First-principles data

Crystal; Case; Theory; Remark; ΔΔE_TS (covered − clean, each vs. gas phase) [eV]
SiCl4* → SiCl3* + Cl* on Co/Si-terminated CoSi(100) with 2.6 acac per nm²; 1.56 nm² cell, acac: acetylacetonate; RPBE//rev-vdW-DF2; "it binds differently on the clean surface; the clean surface's cell may differ in width"; 1.19
splitting of surface-bound WOCl4 into adsorbed WCl4 and one oxygen adatom on the silicon-terminated (112) face of tetragonal WSi2 precovered with 7.2 hydrogen atoms per square nanometer; lateral cell area: 1.24 nm²; RPBE//rev-vdW-DF2; "the layer rearranges into a higher form than its reference, and a lower one may exist; the clean surface was searched harder than the layer; DFT didn't follow the whole path; it binds differently on the clean surface"; 0.94